cubic Fe4CoRh [F-43m] was studied in HSE06, where its heat of formation equals -0.06 eV/atom.

Within optB88-vdW, orthorhombic Cs2CdPb [Cmcm] is found to have a Hill shear modulus of 5.64 GPa, a modulus of elasticity (Hill average) of 14.90 GPa, a ν (Hill average) of 0.320, an isotropic aggregate VP of 2.008 km s⁻¹ and a polycrystalline shear wave velocity of 1.033 km s⁻¹.

orthorhombic URe2 [Cmcm] was studied in HSEsol, where its average DOS within approximately ±0.4 eV of the Fermi level equals 0.961 states/eV per atom.

Within MACE-MPA-0 (machine-learned potential), triclinic BaLaZnNbO6 [P1] (ε_[001] = -3%, uniaxial) is found to have a mean atomic volume of 13.8 Å^3/atom.